We ran vdW-DF3-opt2 on a (100) film of ZrMgSb (about 11 Å thick (on the ordered crystal's own axes), with Cd for the outermost Mg) and found that its WF is 4.29 eV.